Calculated properties

r2SCAN meta-GGA run on trigonal Ag5Cu4(10-10) surface in P31m, slab thickness = 8.3 Å finished: ⟨d_NN⟩ = 2.556 Å, extent of the slab's atomic coordinates along the surface normal = 7.061 Å, shortest interatomic distance = 2.415 Å
HSE06 hybrid DFT run on tetragonal BeAg2SnS4(100) surface in I-4, slab thickness = 5.6 Å finished: ⟨d_NN⟩ = 2.203 Å, extent of the slab's atomic coordinates along the surface normal = 5.429 Å, shortest interatomic distance = 1.997 Å
r2SCAN meta-GGA run on tetragonal SrRuFeGe2(100) surface in I-4m2, slab thickness = 6.1 Å finished: ⟨d_NN⟩ = 2.574 Å, extent of the slab's atomic coordinates along the surface normal = 4.376 Å, shortest interatomic distance = 2.376 Å
r2SCAN meta-GGA run on Y3Cu2Zn4 in C2/m, (110) surface, 7.9 Å film finished: ⟨d_NN⟩ = 2.609 Å, extent of the slab's atomic coordinates along the surface normal = 6.016 Å, shortest interatomic distance = 2.440 Å